PBEsol on HSE06 geometries predicts that the model's 40 As atoms bonded to two Ga and two In in the In0.5Ga0.5As in a stack of Al₂O₃ on the As-terminated In₀.₅Ga₀.₅As(001) surface (remark: atoms' shifts narrowly missed their lab check; one small model of the interface; the alloy is an ordered stand-in) has a site-averaged As 3d XPS binding energy shift from the mean peak position inside the In₀.₅Ga₀.₅As (initial-state approximation) of 0.00 eV, a minimum initial-state ΔBE(As 3d) vs. mean line in the In₀.₅Ga₀.₅As interior of -0.23 eV and a maximum initial-state As 3d binding energy with the mean line inside the In₀.₅Ga₀.₅As taken as zero of 0.17 eV.

PBEsol on HSE06 geometries gives the model's 8 As atoms bonded to three Ga and one Al in the GaAs in a stack of fully strained Al₀.₂₅Ga₀.₇₅As epilayer on GaAs(001) (remark: atoms' shifts narrowly missed their lab check; one small model of the interface; the alloy is an ordered stand-in) a site-averaged As 3d XPS binding energy shift from the mean peak position inside the GaAs (initial-state approximation) of -0.10 eV, a minimum initial-state ΔBE(As 3d) vs. mean line in the GaAs interior of -0.10 eV and a maximum initial-state As 3d binding energy with the mean line inside the GaAs taken as zero of -0.10 eV.